DFT results

self-trapped holes (a peroxide at charge +2) in amorphous Ga-Zn oxide (Ga:Zn = 1:1) / HSE06 (relaxed in HSE06) (remark: a learned potential made the glass; not checked against measurements, and a related check on crystals missed) / standard deviation over sites at the top of the valence band of the effective correlation energy U 0.42 eV